compound; space group; system; method; remark; result
HfO₂; Pmn2₁; -; HSE06; doubtful; harmonic average of the effective mass of holes over crystal directions 2.911 m_0
ordered Si₀.₅Ge₀.₅O₂; I4̄; superlattice with a 1 + 1 repeat; QSGW; -; computed E_gap 9.77 eV
SnGe₄C; Cm; -; PBEsol; -; ΔHf 0.37 eV atom⁻¹
NiCo₂Ru₃; P3m1; -; MS0; -; "electronic density of states near the Fermi level (within about 0.4 eV) 0.774 states/eV per atom; degree of spin polarisation around EF -23.01 %; largest atomic spin magnetic moment 2.001 μ_B"
CoAgPtNiAl4; Pmm2; 2 + 2 superlattice; r²SCAN; -; electronic density of states near the Fermi level (within about 0.4 eV) 0.381 states/eV per atom
ordered Al₀.₅Ga₀.₅N; P4̄m2; superlattice with a 2 + 2 repeat; LAK; -; volume per atom 11.1 Å3/atom
InCdSr₄Si₂; Pmm2; superlattice with a 1 + 1 repeat; r²SCAN; -; electronic density of states near the Fermi level (within about 0.4 eV) 0.541 states/eV per atom
TaZrSTe₃; P3m1; -; r²SCAN+D3(BJ); -; computed E_gap 0.00 eV
InAuGeSe₂S₂; C2; superlattice with a 1 + 1 repeat; MS0; doubtful: it includes the strain energy of another functional's geometry; ΔHf -0.28 eV atom⁻¹
CoNiSi2; P21/m; 4 + 4 superlattice; PBEsol; -; "electronic density of states near the Fermi level (within about 0.4 eV) 0.405 states/eV per atom; degree of spin polarisation around EF -18.28 %; largest atomic spin magnetic moment 0.424 μ_B"
ordered Ba₀.₅Ca₀.₅Se₀.₂₅S₀.₂₅Te₀.₅; Pm; superlattice with a 1 + 1 repeat; PET-OMAD-S (machine-learned potential); -; θD from the mean sound velocity 233.7 K
HgGeSe; Pmmn; -; r²SCAN; doubtful: it relaxed to a cell whose proportions differ from the given one's by over 8%; volume per atom 27.5 Å3/atom